Simulation summary

Within LAK on r2SCAN geometries, GaAs (F-43m) with Ge on 1.56% of the Ga sites (3.4×10²⁰ cm⁻³) (periodic array of neutral dopants, at the undoped r2SCAN lattice, no spin-orbit coupling) (remark: the same calculation in HSE06 missed its lab check) is found to have a calculated energy gap change of the dopant-free host with an equal number of excess electrons in a homogeneous neutralizing background of -0.004 eV.
Within r2SCAN + a Boltzmann size-effect model, W₂CoB₂ in Immm (J ∥ [11̄0] on (111), single crystal, Fuchs-Sondheimer-type diffuse surfaces with p = 0) (remark: not checked against measurements; its bulk resistivity comes from a calculation that missed its lab check) is found to have an electrical resistivity at T = 295 K for a square cross-section interconnect line with 5 nm width of 29.7 μΩ-cm, an electrical resistivity at T = 295 K for a square cross-section interconnect line with 10 nm width of 22.2 μΩ-cm and an electrical resistivity at T = 295 K for a square cross-section interconnect line with 20 nm width of 18.4 μΩ-cm.
Within optB88-vdW//rev-vdW-DF2, the reaction Ti(CH3)Cl3(g) + 5/2 [AlCl3]2(g) + 15/2 H2(g) → Al3Ti(s) + Al(CH3)Cl2(g) + AlCl(g) + 15 HCl(g) (remark: this method missed its lab check, putting depositions too far uphill) is found to have a ΔE_rxn (electronic) of 19.64 eV, a reaction Gibbs energy at 200 °C with all gaseous species at partial pressures of 1 bar of 15.24 eV, a reaction Gibbs energy at 300 °C with all gaseous species at partial pressures of 1 bar of 14.34 eV and a reaction Gibbs energy at 400 °C with all gaseous species at partial pressures of 1 bar of 13.46 eV.
oxygen vacancy near the a-HfO₂/a-InGaZn₄O₇ interface (3.1 Å deep in a-HfO₂ from interface 2, bonded to 3 Hf and 1 Zn, for EF at the valence band edge of a-InGaZn₄O₇ and O₂ molecules as the reservoir) was studied in r²SCAN (remark: one site in one model; a nearby site is lower; a lower state of another sort isn't counted; not converged with the cell's size; a lower structure may be missing; not checked against measurements), where its formation energy of the defect with charge q = +2 equals 0.03 eV.
Within r2SCAN+rVV10, the band of the antisymmetric deformation of CH3 bonded to N (mixed with the umbrella of CH3 bonded to N; the higher in wavenumber of 2 such; 2 modes per cell) at the reacting site before the step NMe2* + H* → HNMe2 (earlier: HNMe2 dissociates at a bond to H) on clean Ru(0001) surface (1.0 nm² supercell) (remark: such values missed their lab check in r2SCAN+rVV10) is found to have a harmonic band position averaged over modes with intensities as weights of 1484 cm-1 and a harmonic frequency of the deuterated isotopologue (D replacing H) of 1102 cm-1.
Within RPBE ΔSCF on r2SCAN+rVV10 geometries, a surface Co atom (bonded to 9 Co, and to S of the adsorbate; 0.1 Å above the adsorbate-free surface's top heavy atom; one of 2 alike) beside intact adsorbed MeSH on clean Co(0001) surface (adsorbate coverage of 1.19 per nm²) (remark: its lab check passed, but had no case like this; at best metastable, as a reacted form is lower; about the mean of a spin-split line) is found to have an EB(Co 2p3/2) − EB(substrate Co 2p3/2) of -0.10 eV.
Within r2SCAN+rVV10, bare m-HfO₂(1̄11) with adsorbed HF (coverage 0.76 per nm², reacted: split into F (on Hf) and H (on O), 1 F-H bond opened) is found to have a total Bader charge on the initial adsorbate atoms of -0.14 e and a vacuum-level change caused by the adsorbate of 0.13 eV.
Within PW6B95-D3(BJ)//ωB97X-D3(BJ), the gas-phase protolysis Si(CH3)3(N(CH3)2) + CH3OH → Si(CH3)3(OCH3) + HN(CH3)2 (remark: the same calculation in ωB97M-V missed its lab check on activation energies) is found to have an activation enthalpy ΔH‡ at 298 K for the singlet pathway from isolated reactants of 73.8 kJ mol⁻¹.
Within r²SCAN, fcc Ag₀.₉₁₇Zn₀.₀₈₃ with random site occupancy is found to have a lattice constant a of 4.084 Å, a mean Ag-Ag bond distance of 2.894 Å, a mean Ag-Zn bond length of 2.857 Å and a mean Zn-Zn bond distance of 2.889 Å.
Within LDA, perovskite CaTiO3 with 1 N for O and 1 F for O in 8 formula units (lowest arrangement found, stress-free, space group P1, pseudocubic axes a ≤ b ≤ c) (remark: not checked against measurements; functionals disagree on how polar it is; includes local shifts around the defects) is found to have a mean Ti polar displacement along the a axis of 0.016 Å, a mean Ti polar displacement along the b axis of 0.014 Å, a polar displacement parallel to c averaged over titanium sites of 0.001 Å and an ionic polarization P_ion (nominal charges) of 0.8 μC cm⁻².
Within optB88-vdW//r2SCAN+rVV10, WCl5 adsorbed on a full inhibitor layer of bis(dimethylamino)dimethylsilane (bound by SiMe2(NMe2)2 + H* → SiC4H12N* + C2H7N; 1.8 per nm²) on a-Al₂O₃ slab with 7.2 surface OH per nm² (1.11 nm² surface unit cell) (remark: not checked against measurements; it binds more strongly between the inhibitors; one patch of a glass that a learned potential made; the slab has a lower form) is found to have an adsorption energy for molecular (undissociated) adsorption, negative if favourable of -1.06 eV.
Within ωB97M-V//ωB97X-D3(BJ), gaseous RhF (name: rhodium monofluoride) is found to have a ground-state multiplicity of 3.